First-principles data

When RbTlIn₂Se₂ in P1̄, no. 2 is calculated with GGA-PBEsol, the frequency of the highest optical mode at Γ in the computed cell is 178.3 1/cm. When La₂Cu₄ZnHg₃ in C222, no. 21 is calculated with GGA-PBEsol, the bulk modulus is 86 GPa. We ran HSE06 hybrid DFT on In₃GaP₃As in Amm2, no. 38 (biaxially strained by +2% in the (001) plane) and found that its mean atomic volume is 25.5 A^3/atom. We ran GW (G0W0@PBEsol) on Na4BaBi2 in R-3m and found that its calculated E_gap is 0.63 eV. When CuInGe in F4̄3m, no. 216 (cell parameters taken from LiInGe) is calculated with DFT-LDA, the electronic DOS in a window of about ±0.2 eV centered on the Fermi energy is 0.275 states/eV per atom and the ⟨v_F⟩ is 9.101 10⁵ m/s. When MgTaZn₂ in Fm3̄m, no. 225 is calculated with GGA-PBEsol, the calculated E_gap is 0.00 eV. We ran DD-PBE0+SOC on La₃AgO₆ in P2/m, no. 10 and found that its calculated E_gap is 2.70 eV. When Cd₂HgMgSSe₃ in Pm, no. 6 is calculated with r2SCAN meta-GGA, the formation energy per atom is -0.83 eV/atom.